{"formula": "PbSnSSe", "sg": "R3m", "case": "at 2 GPa", "xc": "rev-vdW-DF2", "remark": "without LO-TO splitting", "highest optical phonon frequency at Γ [cm^-1]": 227}
{"formula": "L12 Co3Ti", "sg": "No. 221", "xc": "MACE-MPA-0 (machine-learned potential)", "remark": "without LO-TO splitting", "highest optical phonon frequency at Γ [cm^-1]": 282}
{"formula": "Bi3SbSe2Te4", "sg": "No. 160", "xc": "rVV10", "remark": "without LO-TO splitting", "highest optical phonon frequency at Γ [cm^-1]": 159}
{"formula": "Ga2ZnMgBa", "sg": "No. 119", "case": "uniaxially strained by -1% along [110]", "xc": "GGA-PBEsol", "remark": "without LO-TO splitting", "highest optical phonon frequency at Γ [cm^-1]": 237}
{"formula": "Hf2GaC", "sg": "R-3m", "case": "+0.75% uniaxial strain along [11-20]", "xc": "SevenNet-l3i5 (machine-learned potential)", "remark": "without LO-TO splitting", "highest optical phonon frequency at Γ [cm^-1]": 497}
{"formula": "BeCd3S4", "sg": "P-43m", "case": "+1% biaxial strain in the (001) plane, other dimensions held", "xc": "GGA-PBEsol", "remark": "without LO-TO splitting", "highest optical phonon frequency at Γ [cm^-1]": 457}
{"formula": "Cs2RbPF6", "sg": "Fm-3m", "case": "on the lattice of Cs2RbAsF6", "xc": "HSE12s+SOC", "remark": "without LO-TO splitting", "highest optical phonon frequency at Γ [cm^-1]": 475}
{"formula": "NaMgCuF6", "sg": "P312", "xc": "vdW-DF-C09", "remark": "without LO-TO splitting", "highest optical phonon frequency at Γ [cm^-1]": 469}